First-principles data

r2SCAN gives the Na-Sn compound NaSn3 (Pm-3m, #221) (uniaxially strained by +2.4% along [001]) a volume of 26.3 Å³/atom.
LDA (VWN) gives SnGeSi2O8 (Cmm2) an electron effective mass of 0.32 m_e.